First-principles data

Q: What does PBEsol with ACBN0's U's give for rock-salt AgCl in Fm-3m?
A: The bandgap calculated with ACBN0 is 2.39 eV.
In experiments on it, the band gap is 3.2 eV (298 K).